{"formula": "CH3O adsorbed on a Ru(0001) slab already carrying 3.1 Me-amd per nm²", "case": "1.59 nm² cell, Me-amd: N,N'-dimethylacetamidinate", "xc": "rev-vdW-DF2", "minimum bond length from adsorbed-species oxygen to surface ruthenium [Å]": 2.03, "maximum C-H bond length within the adsorbate [Å]": 1.15, "intra-adsorbate C–O bond length [Å]": 1.37}